Calculated properties

polar Pca2_1 Hf0.5Zr0.5O2(001) slab between two RuAl(110) electrodes held at the same potential, 8 cation planes thick, ordered alloy, CsCl-type RuAl strained to fit the film, abrupt single-domain model, polarization counted from cubic fluorite, with 1/2 N added for each outermost cation at its top interface / TASK on r2SCAN+rVV10 geometries (remark: not checked against measurements) / shift in the average of the top and bottom electron barriers on switching the polarization from down to up -0.24 eV
shorted capacitor of wurtzite Al0.67Sc0.33N (0001) on Pt(111) and under Ti(0001), 8 cation planes thick, ordered alloy with zigzag chains of the rarer cation, fcc Pt and hcp Ti strained to fit the film, single domain / TASK on r2SCAN+rVV10 geometries (remark: not checked against measurements; an electrode reconstructed; an interface reacted) / shift in the average of the top and bottom electron barriers on switching the polarization from down to up -0.50 eV
shorted FeCAP made of (001)-oriented Pca21 Hf0.5Zr0.5O2 and (100)-oriented, oxygen-terminated RuO2 electrodes, 8 cation planes thick, ordered alloy, rutile RuO2 strained to fit the film, abrupt single-domain model, polarization counted from cubic fluorite, with 1/2 O added for each outermost cation at its top interface / TASK on r2SCAN+rVV10 geometries (remark: not checked against measurements; sensitive to spin) / shift in the average of the top and bottom electron barriers on switching the polarization from down to up 0.77 eV
shorted FeCAP made of (001)-oriented Pca21 HfO2 and (111)-oriented, titanium-terminated TiN electrodes, 8 cation planes thick, rock-salt TiN strained to fit the film, abrupt single-domain model, polarization counted from cubic fluorite, with 1/2 O removed and 1/2 F added for each outermost cation at its top interface / r2SCAN+rVV10 (remark: not checked against measurements) / shift in the average of the top and bottom electron barriers on switching the polarization from down to up -0.28 eV / energy of the up-polarized state relative to the down-polarized state -0.20 J m-2 / top-electrode voltage at which both polarization states are equally stable (to first order) 0.19 V
a shorted capacitor of polar (Pca21) ZrO2 (001) between Ti-ended TiN(111) electrodes, 8 cation planes thick, rock-salt TiN strained to fit the film, abrupt single-domain model, polarization counted from cubic fluorite, with 1 O added for each outermost cation at its top interface / LDA on r2SCAN+rVV10 geometries (remark: not checked against measurements) / shift in the average of the top and bottom electron barriers on switching the polarization from down to up 0.09 eV / energy of the up-polarized state relative to the down-polarized state -0.34 J m-2
shorted FeCAP made of (001)-oriented Pca21 Hf0.5Zr0.5O2 and (111)-oriented, nitrogen-terminated TiN electrodes, 8 cation planes thick, ordered alloy, rock-salt TiN strained to fit the film, abrupt single-domain model, polarization counted from cubic fluorite, with 1/2 O added for each outermost cation at its top interface / LDA on r2SCAN+rVV10 geometries (remark: not checked against measurements; an electrode reconstructed) / shift in the average of the top and bottom electron barriers on switching the polarization from down to up -1.23 eV / energy of the up-polarized state relative to the down-polarized state 1.22 J m-2
short-circuited CoSi2(001)/Hf0.5Zr0.5O2(001)/CoSi2(001) capacitor with a ferroelectric Pca2_1 film and Si-terminated electrodes, 8 cation planes thick, ordered alloy, fluorite-type CoSi2 strained to fit the film, abrupt single-domain model, polarization counted from cubic fluorite, with 1/2 O removed and 1/2 F added for each outermost cation at its top interface / LDA on r2SCAN+rVV10 geometries (remark: not checked against measurements; the electrode is strained by up to 5.1%) / shift in the average of the top and bottom electron barriers on switching the polarization from down to up 0.34 eV / energy of the up-polarized state relative to the down-polarized state -0.11 J m-2
short-circuited Pt(111)/wurtzite Al0.67Sc0.33N(0001)/Pt(111) capacitor, 8 cation planes thick, ordered alloy with zigzag chains of the rarer cation, fcc Pt strained to fit the film, abrupt single-domain model, with Al in place of the metal of the electrode's first plane at its top interface / r2SCAN+rVV10 (remark: not checked against measurements; an electrode reconstructed) / shift in the average of the top and bottom electron barriers on switching the polarization from down to up -0.60 eV / energy of the up-polarized state relative to the down-polarized state 4.05 J m-2 / top-electrode voltage at which both polarization states are equally stable (to first order) -1.93 V